G₀W₀@r2SCAN run on tetragonal sodium lithium tantalum sulfide NaLi₂TaS₄ in I4̄2m finished: minimum direct G0W0 band gap (r2SCAN starting point) = 4.77 eV, smallest vertical gap minus band gap by single-shot GW on r2SCAN orbitals = 0.31 eV